{"formula": "gaseous CoFCl(tmeda)⁺", "case": "quintet, cation of: chlorofluoro(tetramethylethylenediamine)cobalt", "xc": "ωB97X-D3(BJ)", "Hirshfeld N_α − N_β for the Cl atom": 0.34, "Hirshfeld spin population on the tetramethylethylenediamine ligand": 0.35}